{"formula": "Ge1 Si5", "sg": "C222", "case": "+3% (001) biaxial strain, out-of-plane dimension fixed", "xc": "rSCAN", "conduction-band effective mass [mₑ]": 0.27}
{"formula": "Ag2ZnSiSSe3", "sg": "Cm", "case": "-1.2% biaxial strain in the (001) plane", "xc": "PBEsol", "conduction-band effective mass [mₑ]": 0.12}
{"formula": "As1 Ga4 P3", "sg": "R3m", "xc": "r²SCAN", "remark": "doubtful", "conduction-band effective mass [mₑ]": 0.31}
{"formula": "Sc3GaAl4N8 (scandium gallium aluminum nitride)", "sg": "Cm", "case": "+2% (010) biaxial strain, out-of-plane dimension fixed", "xc": "PBEsol", "conduction-band effective mass [mₑ]": 0.32}
{"formula": "Ta2MoO8", "sg": "Cmm2", "case": "+4.5% shear strain between [010] and [001]", "xc": "r²SCAN", "remark": "doubtful: the cells may differ in a second way, such as a distortion that only some of them made, so their differences needn't come from the stated change", "conduction-band effective mass [mₑ]": 2.22}
{"formula": "Al3 As7 Ga1 In1 Y2", "sg": "Cm", "xc": "r²SCAN", "conduction-band effective mass [mₑ]": 0.19}
{"formula": "C17H22B10", "sg": "P-1", "case": "P = 1 GPa", "xc": "r²SCAN+D3(BJ)", "remark": "doubtful", "conduction-band effective mass [mₑ]": 4.02}
{"formula": "B2 Bi1 Ca1 O7 Sb1", "sg": "R3", "xc": "TASK", "conduction-band effective mass [mₑ]": 0.62}
{"formula": "GaBP2", "sg": "P-4m2", "xc": "TASK", "conduction-band effective mass [mₑ]": 0.25}
{"formula": "FrRb2TaTe4", "sg": "P-42m", "case": "P222 order with 67% unlike pairs", "xc": "PBEsol", "conduction-band effective mass [mₑ]": 0.77}
{"formula": "Ba3Ti2O7", "sg": "Imm2", "case": "-1% biaxial strain in the (010) plane", "xc": "SG4", "conduction-band effective mass [mₑ]": 0.64}
{"formula": "Li2SrCrO4 (lithium strontium chromium oxide)", "sg": "I-42m", "xc": "r²SCAN", "conduction-band effective mass [mₑ]": 2.30}